DFT results

Calculations on the gas-phase dissociative electron attachment e⁻ + SnMe3(OCH2CF3) → SnMe2(OCH2CF3) + CH3⁻ with r2SCAN-D4//ωB97X-D3(BJ) (remark: not checked against measurements) yield a 0 K thermochemical limit for the reaction of 2.78 eV. Calculations on the gas-phase reaction InH2(nPr) → InH3 + propene with ωB97M-V//PBE0-D3(BJ) (remark: not checked against measurements) yield a reaction enthalpy ΔHr at T = 298 K of 89.1 kJ/mol, a Gibbs energy change on reaction at 298 K and 1 bar of 48 kJ/mol, a Gibbs energy change on reaction at 500 K and 1 bar of 20 kJ/mol and a Gibbs energy change on reaction at 700 K and 1 bar of -9 kJ/mol. Calculations on phosphorus substituting for sulfur in a free-standing black-phosphorus-like puckered GeS monolayer with rev-vdW-DF2 (remark: a lower bound, as the guest's own compounds aren't counted; not checked against measurements) yield a charge-neutral formation energy, Ge-rich limit, P from black phosphorus of 1.22 eV and a charge-neutral formation energy, S-rich limit, P from black phosphorus of 1.68 eV. Calculations on GaN (wurtzite), Zn content 8.33% and Zr content 8.33% of cation sites ((0001) film, in-plane biaxial strain -2%, a single quasi-random Ga₄₀Zn₄Zr₄N₄₈ configuration) with r2SCAN+rVV10 (remark: not checked against measurements) yield a low-frequency dielectric constant for E ⊥ c, clamped cell of 9.98 and a static dielectric constant along c at fixed strain of 12.13. Calculations on Al-terminated CsCl-type NiAl(100) with one adsorbed Al atom per cell (surface unit cell of area 131 Å²) with PBEsol + Boltzmann transport (remark: the same calculation in r2SCAN missed its lab check on pure metals) yield a degree of diffuse electron scattering, 1 - p (0 when purely specular) of 0.251, a thickness-normalised excess resistivity Δρ·d for one surface of a thick film of 2.88 μΩ cm nm, a cross section for diffuse scattering per defect of 30.0 Å² and a resistivity-thickness product increment from surface defects, per unit areal density (1 nm⁻²), referenced to the clean surface of 3.43 μΩ cm nm. Calculations on gaseous Sn(NHMe)4 (name: tetrakis(methylamido)tin) with binary-encounter-Bethe (BEB) theory on Hartree-Fock orbitals with an ωB97M-V threshold (remark: not checked against measurements) yield a total ionization cross section at an incident electron energy of 70 eV of 24.6 Å², a total ionization cross section at an incident electron energy of 100 eV of 24.0 Å², a total ionization cross section at an incident electron energy of 200 eV of 19.0 Å², a total ionization cross section at an incident electron energy of 500 eV of 11.1 Å² and a total ionization cross section at an incident electron energy of 1000 eV of 6.75 Å². With harmonic transition-state theory on optB88-vdW//rev-vdW-DF2, we obtain for the reaction Ir(MeCp)(chd)* + O* → Ir(cyclo[CH2CHCHCHCHCH])(MeCp)* + OH* on Ir(211) (chd: 1,3-cyclohexadiene) (remark: the same calculation in rev-vdW-DF2 missed its lab check on barriers; a pose with a barely broken bond is lower; a much lower path may exist) a log10 of the site-normalized backward rate constant in s⁻¹ at unit coverages, 300 °C of -11.7. Calculations on the reaction CHOH* → COH* + H* on Cu(111) with optB88-vdW//rev-vdW-DF2 (remark: not checked against measurements) yield a reaction energy at infinite separation of the adsorbed species of 0.20 eV. With r2SCAN+rVV10, we obtain for the reaction Mo(CO)6 → Mo(CO)5* + CO at a full inhibitor layer of (dimethylamino)trimethylsilane (bound by SiMe3(NMe2) + H* → SiC3H9* + C2H7N; 2.8 per nm²) on amorphous SiO2 with 4.1 OH per nm² (1.45 nm² cell) (remark: one patch of a glass that a learned potential made; the slab has a lower form) a dTS(Mo–O), reacting atoms of 3.71 Å and a dTS(Mo–C), reacting atoms of 3.36 Å. With PBEsol, we obtain for AlN (wurtzite), Mg content 16.7% and Zr content 16.7% of cation sites ((0001) film, in-plane biaxial strain -1%, a single quasi-random Al₃₂Mg₈Zr₈N₄₈ configuration) (remark: not checked against measurements) a lattice parameter a of 3.218 Å and a c-axis lattice constant of 5.089 Å. Calculations on a surface Ta atom (bonded to 5 N, and to C of the adsorbate; 0.6 Å below the adsorbate-free surface's top heavy atom) beside reacted hexafluorobutadiene (split into C4F2 (on N and Ta) and 4 × F (on Ta)) on bare cubic TaN(100), distorted (coverage 0.65 per nm²) with RPBE ΔSCF on r2SCAN+rVV10 geometries (remark: its lab check passed, but had no case like this; the thin slab distorts; the surface is metastable, as it has a lower form; the slab is probably too thin, so it may be 0.4 eV off; its calibration, in a metal, may not carry over; other products may be lower) yield an EB(Ta 4f7/2) (EF = 0, calibrated to one experimental line) of 23.79 eV. With r2SCAN-D4//ωB97X-D3(BJ), we obtain for the gas-phase dissociative ionization e⁻ + n-C4F9 → n-C3F7⁺ + CF2 + 2 e⁻ (parent molecule: nonafluorobutyl radical) (remark: not checked against measurements) a 0 K thermochemical limit for the reaction of 11.54 eV. Calculations on ZrBe₂ (P6/mmm) with r2SCAN (remark: not checked against measurements; the lattice has imaginary phonons at 295 K in one or more functionals) yield a ballistic-limit conductance per cross-sectional area, current crossing the (0001) plane of 0.940 ×10¹⁵ S/m², a ballistic-limit conductance per cross-sectional area, current crossing the (10-10) plane of 0.641 ×10¹⁵ S/m², a ballistic-limit conductance per cross-sectional area, current crossing the (11-20) plane of 0.660 ×10¹⁵ S/m², a ballistic-limit conductance per cross-sectional area, current crossing the (10-11) plane of 0.835 ×10¹⁵ S/m² and a ballistic conductance per area, mean over all planes of 0.770 ×10¹⁵ S/m². Calculations on an ordered monolayer of the phosphonic acid C12H27O3P (R-PO(OH)2 → RPO3H* + ½ H2, R = dodecyl) on bare Mo(110) (4.09 molecules per nm², 2 per cell) with r2SCAN+rVV10 on rev-vdW-DF2 geometries (remark: not checked against measurements) yield a monolayer formation energy per molecule from the uncoated substrate and the vapor (negative values favorable) of -3.87 eV and a work function Φ of the uncoated substrate of 4.77 eV. Calculations on a C atom (in C6H15O3Si; bonded to 2 H, O and C; one of 2 alike) of reacted Si(OEt)4 (split into C6H15O3Si (on Si) and C2H5O (on Si)) on bare Si(100), with buckled dimers (p(2×2)) (coverage 0.85 per nm²) with r2SCAN+rVV10 (remark: other products may be lower) yield a C–H bond length of 1.09 Å, a C–O bond length of 1.44 Å, an interatomic distance between bonded C atoms of 1.51 Å and a height above the topmost non-hydrogen atom of the adsorbate-free surface of 5.0 Å. With HSE06 on r2SCAN geometries, we obtain for c-Ge (Fd-3m) at a substitutional As doping level of 8.1×10²⁰ cm⁻³ (atomic fraction 1.85%) (neutral dopants in a periodic supercell, undoped r2SCAN lattice parameters, without SOC, CBM taken at L) (remark: this method missed its lab check) an optical band gap widening of the undoped host with the same number of electrons in the rigid-band model of 0.502 eV, an optical effective mass m*_opt from rigidly filling the undoped host's conduction band with as many electrons of 0.176 m_0 and an unscreened plasma energy of the undoped host in the rigid-band approximation at the same electron concentration of 2.52 eV.